According to r2SCAN + T-matrix and Boltzmann transport, substitutional F on the C site (FC) in 4H-SiC in P6<sub>3</sub>mc, #186 (4H polytype, hexagonal (h) C site, charge +1, F relaxed off the site, no free-carrier scattering, 1e20 defects/cm³) (remark: this method missed its lab check on dopants that give free carriers; the defect's scattering is probably a little low) has a lattice thermal conductivity at 300 K (perpendicular to c) of 172 W/(m K) and a lattice thermal conductivity at 300 K (along c) of 148 W/(m K). At the r2SCAN + T-matrix and Boltzmann transport level, interstitial Si in α-Al2O3 in R-3c (charge +4, no free-carrier scattering, 1e20 defects/cm³, averaged over directions) (remark: this method missed its lab check on dopants that give free carriers; the defect's scattering is probably a little low) shows a lattice thermal conductivity at 300 K (with only the defect's force-constant change, as if it had no mass) of 28.5 W/(m K). According to r2SCAN + T-matrix and Boltzmann transport, interstitial Fe in diamond cubic Si in Fd-3m (neutral, 2 unpaired electrons, 1e20 defects/cm³) (remark: this method missed its lab check; leaves out scattering by the defect's spin or reorientation) has a lattice thermal conductivity at 300 K (free paths limited by boundaries to 20 nm) of 14.0 W/(m K), a lattice thermal conductivity at 300 K (free paths limited by boundaries to 100 nm) of 27.5 W/(m K) and a lattice thermal conductivity at 300 K (free paths limited by boundaries to 1000 nm) of 45.8 W/(m K). At the PBEsol (partly with r2SCAN force constants) + T-matrix and Boltzmann transport level, N on Ge's site in zinc-blende GeSi in F-43m (ordered model, neutral, 1 unpaired electron, N relaxed off the site, 1e20 defects/cm³) (remark: the same calculation in r2SCAN missed its lab check; leaves out scattering by the defect's spin or reorientation; from a small supercell, whose images affect the defect strongly; the real, disordered material conducts heat much less well) shows a lattice thermal conductivity at 300 K (free paths limited by boundaries to 20 nm) of 6.44 W/(m K), a lattice thermal conductivity at 300 K (free paths limited by boundaries to 100 nm) of 11.8 W/(m K) and a lattice thermal conductivity at 300 K (free paths limited by boundaries to 1000 nm) of 20.4 W/(m K).